Within GGA-PBEsol, In3Ga2P2Sb3 (space group C2) (+1.6% equibiaxial strain in (010)) is found to have a lowest optical phonon at the zone centre (negative if imaginary) of 57.40 cm⁻¹.
Within r²SCAN, CaLaPdZn2 (space group Imm2) is found to have a volume of 22.5 Å³ per atom.
AgCu (space group Pm-3m) was studied in MACE-MPA-0 (machine-learned potential) (remark: without LO-TO splitting), where its top optical phonon equals 172 cm⁻¹.
Within r²SCAN, LaBiRuAlO6 (space group R3) (remark: without LO-TO splitting) is found to have a top optical phonon of 720 cm⁻¹.
Within vdW-DF3-opt2, Hf2Ta2CN3 (space group P4mm) is found to have a volume of 11.2 Å³ per atom.
Within HSE06, BaMnGa2Ge (space group P4/mmm) (-1.2% equibiaxial strain in (100)) is found to have a lowest optical phonon at the zone centre (negative if imaginary) of 108.3 cm⁻¹.
Within Stillinger-Weber (force field), Hg2Zn4TeSSe4 (space group C2) is found to have a shear modulus (Hill average) of 25.55 GPa, a Young's modulus (Hill average) of 67.66 GPa, a highest zone-centre vibration of the computed cell of 410.0 cm⁻¹, an energy of mixing from HgZn2SSe2 and HgZn2TeSe2 in the Imm2 structure of 4.645 meV/atom, a Poisson's ratio (Hill average) of 0.324 and a longitudinal speed of sound in a polycrystal of 3.936 km/s.
half-Heusler ZrRhBi (+2% equibiaxial strain in (001)) was studied in GGA-PBEsol (remark: doubtful), where its static permittivity equals 26.6.
LiIrSSe (space group R3m) was studied in r²SCAN, where its energy of formation equals -0.63 eV per atom.
Within HSE06, InAl4PSb4 (space group R3m) is found to have a theoretical smallest direct gap of 0.338 eV and a hole mass (harmonic mean over directions) of 0.199 m_e.
Within r²SCAN, NiAs-type PtSn (space group P63/mmc) (+0.75% equibiaxial strain in (0001)) is found to have a density of states within about 0.2 eV of the Fermi level of 0.351 states/eV per atom, a mean Fermi velocity of 10.31 10⁵ m/s, an energy relative to the unstrained cell of 1.993 meV/atom and a mean in-plane stress, positive in tension of 1.952 GPa.
Cr3FeAl4 (space group P4/mmm) was studied in GGA-PBEsol (remark: not the ground state), where its lowest optical phonon at the zone centre (negative if imaginary) equals 133.8 cm⁻¹.
Within LDA, CaMgRh2C2 (space group Fmmm) is found to have a density of states within about 0.4 eV of the Fermi level of 0.393 states/eV per atom.
Within r²SCAN+rVV10, TiSiO4 (space group Cmmm) is found to have a hole mass (harmonic mean over directions) of 1.714 m_e.
Pb3SnSe2S2 (space group C2/m) was studied in WC (remark: doubtful: the gap is so narrow that the bands may be crossed or inverted), where its theoretical band gap equals 0.03 eV.
CaScCu2Al2 (space group P-3m1) was studied in HSE12, where its density of states within about 0.2 eV of the Fermi level equals 0.345 states/eV per atom, its shear modulus (Hill average) equals 43.25 GPa, its Young's modulus (Hill average) equals 105.2 GPa, its elastic constant C11 equals 161.6 GPa, its elastic constant C12 equals 45.88 GPa and its elastic constant C13 equals 18.50 GPa.